Simulation summary

MS-PBEl gives LuCo [Pm-3m] a magnetic moment of 0.25 μB/atom. LDA predicts that CaCrH6 [R-3] has a magnetic moment of 0.32 μB/atom. PBEsol+SOC gives γ-MnS [P63mc] (at 2 GPa) (remark: not the ground state) a magnetic moment of 2.39 μB/atom. r2SCAN predicts that CaFeSi2 [Cmcm] has a magnetic moment of 0.00 μB/atom. r2SCAN predicts that Ir2Co2PdAl5 [C2/m] has a magnetic moment of 0.18 μB/atom. PBEsol predicts that Ru4Ni5 [I4/m] has a magnetic moment of 0.16 μB/atom. mBEEF predicts that Fe2Au6Li [C2/m] (lattice parameters set to Fe2Au6Cu values) has a magnetic moment of 0.75 μB/atom. LDA gives Mn2AlB2 MAB phase [Cmmm] (+2.4% biaxial strain in the (100) plane, other dimensions held) a magnetic moment of 0.20 μB/atom. PBEsol predicts that BaLaFeRuO6 [P-42c] has a magnetic moment of 0.50 μB/atom. r2SCAN predicts that Mn3FeGe2F12 [C2] has a magnetic moment of 1.06 μB/atom. PBEsol gives Fe2NiIrGe8 [Immm] a magnetic moment of 0.12 μB/atom. r2SCAN gives Ti7Te [Fm-3m] (lattice parameters set to Zr7Te values) (remark: doubtful) a magnetic moment of 0.45 μB/atom. PBEsol predicts that CoAl2SO8 [Cmmm] (+0.8% (001) biaxial strain) has a magnetic moment of 0.08 μB/atom. PBEsol gives MoMnIr6 [P-6m2] (remark: not the ground state) a magnetic moment of 0.27 μB/atom. BEEF-vdW gives MnZn2Al6 [P-62c] a magnetic moment of 0.14 μB/atom. HSE12s predicts that U3O8 [Cmmm] (input structure: Cmmm, No. 65) has a magnetic moment of 0.18 μB/atom. PBEsol+SOC predicts that Cs3FeSe4 [I4/mmm] (remark: not the ground state) has a magnetic moment of 0.48 μB/atom. r2SCAN predicts that Ag2MnTeO6 [R3] has a magnetic moment of 0.30 μB/atom. PBEsol+SOC predicts that Mn2HfTeO8 [Cmmm] (spins alternating (001) planes) has a magnetic moment of 0.00 μB/atom. LDA gives CrAu3 [Pm-3m] (+2% biaxial strain in (001), no Poisson relaxation) a magnetic moment of 1.11 μB/atom. r²SCAN+rVV10 gives TiMo2TaO8 [P-6m2] a magnetic moment of 0.06 μB/atom. HSE12 predicts that Co4FePtNi12 [P-1] ([100] axis strained uniaxially by -2%) has a magnetic moment of 1.21 μB/atom. r2SCAN gives NiVO4 [Imma] (+2.4% biaxial strain in (001), no Poisson relaxation) a magnetic moment of 0.17 μB/atom. HSE06 predicts that Ru7Ir [P4/mmm] has a magnetic moment of 0.96 μB/atom.